DFT results

Q: What does RPBE give for barium aluminum hafnium oxide (Ba₄Al₂Hf₂O₁₁) [P6₃/mmc] (compare: mixture)?
A: The RPBE band gap is 2.31 eV.

Task: estimate the RPBE result for Pd3Pb [Pm-3m] (compare: elements).
Answer: RPBE band gap 0.00 eV